DFT results

When V3MoO6 (space group R3) is calculated with a search for hops corrected in HSE06 (with a learned potential, which alone relaxed some or all structures), the HSE06 migration barrier of interstitial Cu along the lowest-energy path is 1.899 eV.